Task: estimate the PBEsol ΔSCF on r2SCAN+rVV10 geometries result for a surface Cu atom (bonded to 9 Cu, and to N of the adsorbate; 0.2 Å above the adsorbate-free surface's top heavy atom) beside intact adsorbed SiMe3(NH2) on clean Cu(111) surface (θ = 1.14 nm⁻²) (remark: its lab check passed, but had no case like this).
Answer: core-level Cu 2p3/2 binding energy (from the Fermi level, calibrated to one measured line) 932.51 eV and core-level Cu 2p3/2 binding-energy shift (relative to the substrate's own line) -0.31 eV